DFT results

MoZr₂N (space group Immm)
functional: r²SCAN
energy of formation: -0.7 eV per atom

LaGdGa2Al6 (space group Amm2)
functional: PBEsol
net moment: 0.7 μB per atom

NiMo₃Nb₄ (space group Pmmm)
functional: PBEsol
volume: 16 Å³ per atom

AlGa₂NP₂ (space group I4̄m2), (001)-plane biaxial strain: -1.2%
functional: r²SCAN
volume: 17 Å³ per atom

GaInSc₂N₄ (space group R3m)
functional: r²SCAN
volume: 11 Å³ per atom

SnCu₃ (space group P6₃/mmc), shear strain of +1.5% between the [11̄00] and [112̄0] directions
functional: PET-OMAD-S (machine-learned potential)
remark: without LO-TO splitting
top optical phonon: 221 cm⁻¹

MgLaBa₁₀ (space group I4/mmm)
functional: HSE06
remark: doubtful: it relaxed to a cell whose proportions differ from the given one's by over 8%
density of states within about 0.4 eV of the Fermi level: 1.282 states/eV per atom

NiCrV₄ (space group P4/mmm)
functional: HSEsol
density of states within about 0.2 eV of the Fermi level: 0.772 states/eV per atom

GaZnZr₄ (space group I422)
functional: PBEsol
resistivity at 300 K: 51 μΩ cm

GaAlAsSb (space group Pmm2)
functional: r²SCAN
lowest optical phonon at the zone centre (negative if imaginary): 74.56 cm⁻¹
mean lattice thermal conductivity at 300 K: 36.39 W/(m K)
mean lattice thermal conductivity at 300 K with a single isotope of each element: 37.06 W/(m K)

TaGeSi (space group Fdd2), at the lattice parameters of MoGeSi
functional: r²SCAN
electron-phonon coupling constant λ: 0.443
electrons' mean free path at 300 K: 7.886 nm

K2O (space group P42/mnm)
functional: N12
elastic constant C33: 51.16 GPa
elastic constant C44: 11.15 GPa
Poisson's ratio (Hill average): 0.348

TiHf₂Sb (space group P4/mmm)
functional: WC
net moment: 0.1 μB per atom

Mn2B2Si (space group Cmmm), -0.8% biaxial strain in the (001) plane
functional: PET-OMat-S (machine-learned potential)
volume: 9 Å³ per atom

TeAsCl (space group P63mc), +1.2% uniaxial strain along [1-100]
functional: rVV10
volume: 28 Å³ per atom

BaPt3 (space group R-3m)
functional: PET-OMat-S (machine-learned potential)
bulk modulus: 72 GPa

Al₃Sc₂Ge (space group R3̄m)
functional: HISS
elastic constant C33: 193.8 GPa
elastic constant C44: 84.61 GPa
Poisson's ratio (Hill average): 0.190
longitudinal speed of sound in a polycrystal: 7.253 km/s
transverse speed of sound in a polycrystal: 4.489 km/s
elastic Debye temperature: 567.4 K

LuHOSe (space group P2₁/m)
functional: CAM-B3LYP
theoretical band gap: 6.0 eV

ZnMgSe₂ (space group P3m1)
functional: PET-MAD-S 1.6 (machine-learned potential)
bulk modulus: 53 GPa

In₂Sc₃YN₆ (space group P3m1), (101̄0)-plane biaxial strain: +3%
functional: HISS
remark: without LO-TO splitting
top optical phonon: 664 cm⁻¹

Al₂ScLuO₆ (space group R3)
functional: PBEsol
static permittivity: 16

GaInAsBi (space group P3m1)
functional: PET-OMat-S (machine-learned potential)
remark: without LO-TO splitting
top optical phonon: 230 cm⁻¹

Be (space group P63/mmc), +1.8% shear strain between [0001] and [11-20]
functional: r²SCAN
mean distance to the nearest neighbour: 2.192 Å
shortest distance from Be to its first shell of neighbours: 2.192 Å
longest distance from Be to its first shell of neighbours: 2.266 Å

PdLaAs (space group F4̄3m)
functional: r²SCAN
energy of formation: -1.2 eV per atom